Computed values

RbAlS2 in Ama2; SG4; mean electron effective mass 0.37 m_e
Rb2PdO2 in Immm, No. 71; DFT (LDA); mean electron effective mass 1.72 m_e
Be3HgS3Se in P3m1; MGGAC; mean electron effective mass 0.47 m_e
Ba4Te3O in Pm-3m; DFT-PBEsol; mean electron effective mass 0.36 m_e
KRb2InF4 in Pm; DFT-r2SCAN; mean electron effective mass 0.86 m_e
Bi4SeTe5 in C2/m, No. 12; r²SCAN+D4; mean electron effective mass 0.12 m_e
In2AlPSb2 in Cm; LAK; mean electron effective mass 0.09 m_e
BeAl2Te3Se in P1; r²SCAN+rVV10; mean electron effective mass 0.36 m_e
LuScS2BrCl in Pmm2; DFT (LDA); mean electron effective mass 1.45 m_e
SrMg2As2 in I4/mmm, No. 139; BEEF-vdW; mean electron effective mass 0.27 m_e
SrCaNH in R3m, No. 160; DFT-r2SCAN; mean electron effective mass 0.70 m_e
Bi2S2Se in R-3m; TASK; mean electron effective mass 0.26 m_e